{"formula": "Mn2CoGa", "sg": "F-43m", "case": "Bi substituting for Ga, 1 in 8", "xc": "MACE-MPA-0 (machine-learned potential)", "substitution energy [eV]": 2.37}